We ran r2SCAN+rVV10 on KSrCa₃Co₈GaGe₇ (P4/nmm, no. 129) and found that its E_f is -0.32 eV atom⁻¹.
When Sc₂ON (P6₃/mmc, no. 194) is calculated with r²SCAN, the E_f is -2.68 eV atom⁻¹.
We ran r²SCAN on LaCuAsO (P4/nmm, no. 129) and found that its E_f is -1.95 eV atom⁻¹.
We ran r²SCAN on K2Zn3H8 (P21/c) and found that its E_f is -0.17 eV atom⁻¹.